HSE06 + spin-orbit coupling gives cobalt diphosphide (P21/c, #14) an intrinsic charge-carrier density (ni, 600 K) of 9.1e+16 cm^-3 and an intrinsic charge-carrier density (ni, 900 K) of 2.4e+18 cm^-3.